Pt (111), bare, inhibitor layer of aniline (bound by aniline → aniline*), 1.67 nm² cell, 0.6 molecules per nm²
functional: r2SCAN+rVV10
mean length of the C-Pt bonds to the surface: 2.20 Å
mean Bader charge of a molecule's largest adsorbed fragment: 0.34 e
change in the cell's dipole moment from the uninhibited surface (positive if its positive end points outward): 0.99 e Å